First-principles data

Calculations on ZnFeP2O7 (P-1, #2) with r²SCAN+U yield a bulk over shear modulus of 2.32, a longitudinal sound speed of 6.67 km/s, a transverse sound speed of 3.49 km/s, a mean sound speed of 3.90 km/s, a Debye temperature of 521 K and a minimum lattice thermal conductivity of 1.5 W/(m K). Calculations on MgMnTi(PO4)3 (Cc, #9) with r²SCAN+U yield a gap slope with pressure of 0.8 meV/GPa, a calculated gap slope with log volume of -0.10 eV, a calculated least direct gap slope with log volume of -0.08 eV, a log moment slope with log volume of 0.15 and a hydrostatic bulk modulus of 131 GPa. Calculations on Zr4IrC2 (Cmcm, #63) with r2SCAN yield a states at Fermi level with spin-orbit coupling of 0.35 per eV per atom and a cohesive energy with spin-orbit coupling of 7.15 eV/atom. With r2SCAN, we obtain for Ir2Ga5 (C2/c, #15) a colour CIELAB (L*) of 76, a colour CIELAB (a*) of 2, a colour CIELAB (b*) of 1 and a colour CIELAB (C*) of 2. With r²SCAN+rVV10, we obtain for KPu4Br8 (R-3m, #166) an energy above hull of 26 meV/atom, a cohesive energy of 3.87 eV/atom, a density of 6.31 g/cm³ and a formation energy with spin-orbit coupling of -1.687 eV/atom. Calculations on YbP5 (P21, #4) with r2SCAN yield an elastic constant (C44) of 38.3 GPa, an elastic constant (C55) of 43.6 GPa, an elastic constant (C66) of 33.0 GPa, an elastic constant (C15) of -5.4 GPa, an elastic constant (C25) of -1.3 GPa and an elastic constant (C35) of -8.7 GPa. Calculations on SrPt5Si3 (Cmcm) with r2SCAN yield a states at Fermi level with spin-orbit coupling of 0.34 per eV per atom. Calculations on Rb3SbO3Se (R3c, #161) with r²SCAN+rVV10 yield a quadrupole coupling size (Sb) of 90.5 MHz, a highest NQR line (Sb) of 27.2 MHz, a field gradient Vzz (O) of 11.4 ×10²¹ V/m², a field gradient's asymmetry (O) of 0.11, a quadrupole coupling size (O) of 7.04 MHz and a highest NQR line (O) of 2.11 MHz. With r²SCAN+rVV10, we obtain for NbI2Br2Cl (P-1, #2) an energy above hull of 8 meV/atom, a cohesive energy of 3.25 eV/atom, a density of 4.50 g/cm³ and a formation energy with spin-orbit coupling of -0.917 eV/atom. Calculations on NaFeP2O8 (P-1) with r²SCAN+U yield a field gradient Vzz (P) of 5.96 ×10²¹ V/m² and a field gradient's asymmetry (P) of 0.03. With r2SCAN, we obtain for Ba2Pt3Ga (Pmm2) (remark: metallic, and in good metals electrons carry most of the heat) a bulk over shear modulus of 3.01, a longitudinal sound speed of 3.23 km/s, a transverse sound speed of 1.55 km/s, a mean sound speed of 1.74 km/s, a Debye temperature of 174 K and a minimum lattice thermal conductivity of 0.40 W/(m K). With r²SCAN+rVV10, we obtain for Ra3USe7 (Imm2, #44) a mean Bader charge (Ra) of 1.48 e, a mean Bader charge (U) of 2.00 e and a mean Bader charge (Se) of -0.92 e. Calculations on TaNbNi4Ir2 (Amm2) with r2SCAN yield an electrons per atom (filled shells, Ta 5d) of 4.0, a band centre from the Fermi level (filled shells, Ta 5d) of -3.68 eV, an electrons per atom (filled shells, Nb 4d) of 4.3, a band centre from the Fermi level (filled shells, Nb 4d) of -3.47 eV, an electrons per atom (filled shells, Ni 3d) of 8.8 and a band centre from the Fermi level (filled shells, Ni 3d) of -2.22 eV. Calculations on TlBr5 (Cm) with r²SCAN+rVV10 shifted to the HSE06 gap yield a refractive index at long wavelengths of 2.24, an electronic permittivity of 5.03, a refractive index at 589 nm of 2.43, a birefringence at long wavelengths of 0.766, a birefringence at 589 nm of 0.986 and an onset of direct absorption at 1 per μm of 2.92 eV. Calculations on ordered K0.5Li0.5Br (Cmcm, #63) with r²SCAN+rVV10 yield an electron density of states mass of 0.38 m_e, an effective density of conduction states at 300 K of 5.9e+18 per cm³, a distance to the next conduction band of 1.50 eV, a hole mass of 1.4 m_e, a hole density of states mass of 3.5 m_e and an effective density of valence states at 300 K of 1.6e+20 per cm³. Calculations on V6GeAs (Pm-3, #200) with r2SCAN yield an absorption of a small sphere in water (400 to 700 nm) of 9.9 μm²/μm³ and an absorption of a small sphere in water (700 to 1350 nm) of 3.3 μm²/μm³. Calculations on LaCuIn4 (Cmcm, #63) with r2SCAN yield a states at the Fermi level of 0.32 per eV per atom. With r²SCAN+U+rVV10, we obtain for RbBa2CrCl8 (P-1, #2) a nearest neighbours (Cr–Cl) of 2.34 Å, a nearest neighbours (Ba–Cl) of 2.96 Å and a nearest neighbours (Rb–Cl) of 3.23 Å. Calculations on Sc2Zn16Si (R3m, #160) with r2SCAN yield a volume of 15.0 Å³/atom. With r2SCAN, we obtain for Ca3Au4Si2 (C2/m, #12) a mean Bader basin volume (Ca) of 13.7 Å³, a mean Bader basin volume (Au) of 29.4 Å³ and a mean Bader basin volume (Si) of 20.4 Å³. With r2SCAN, we obtain for LaYAu2Si2 (P-3m1, #164) a calculated band gap with spin-orbit coupling of 0.00 eV. Calculations on KCd2Zn2P3 (R-3m, #166) with r2SCAN yield a distance to the next valence band of 0.00 eV. Calculations on Ni12IrPt3 (P4/mmm, #123) with r2SCAN yield a states at the Fermi level of 1.26 per eV per atom. With r2SCAN, we obtain for Na3PSe3S (R3c, #161) an electron density of states mass of 0.60 m_e, an effective density of conduction states at 300 K of 1.2e+19 per cm³, a distance to the next conduction band of 0.95 eV, a hole mass of 0.90 m_e, a hole density of states mass of 0.98 m_e and an effective density of valence states at 300 K of 2.4e+19 per cm³. With r2SCAN, we obtain for MnSe (R-3m, #166) a nearest neighbours (Mn–Se) of 2.70 Å. Calculations on MgRh2Sb (Fm-3m) with r2SCAN yield a calculated band gap with spin-orbit coupling of 0.00 eV. Calculations on LiRh2Si2 (P4/mbm, #127) with r2SCAN yield an interband ε2 (0.5 eV) of 32, an interband ε2 (0.75 eV) of 25, an interband ε2 (1 eV) of 22, an interband ε2 (1.25 eV) of 20, an interband ε2 (1.5 eV) of 20 and an interband ε2 (2 eV) of 11. With r²SCAN+rVV10 shifted to the HSE06 gap, we obtain for SrCa2SnBr8 (P2/m, #10) a refractive index at long wavelengths of 1.91, an electronic permittivity of 3.64, a refractive index at 589 nm of 1.97, a birefringence at long wavelengths of 0.026, a birefringence at 589 nm of 0.028 and a Abbe number of 19. With r²SCAN+U, we obtain for CrV2O6 (P-1, #2) a volume of 12.8 Å³/atom. With r2SCAN, we obtain for ScMgAgSn (Pmmm, #47) an elastic constant (C44) of 40.7 GPa, an elastic constant (C55) of 46.6 GPa and an elastic constant (C66) of 57.5 GPa. Calculations on Rb2PbBr3Cl (Immm) with r²SCAN+rVV10 yield a hole mass (along b) of 0.19 m_e and a hole mass (along a) of 0.27 m_e. Calculations on Ru2ZrGa (Fm-3m, #225) with r2SCAN yield an interband ε2 (0.5 eV) of 67, an interband ε2 (0.75 eV) of 13, an interband ε2 (1 eV) of 11, an interband ε2 (1.25 eV) of 9.2, an interband ε2 (1.5 eV) of 11 and an interband ε2 (2 eV) of 21.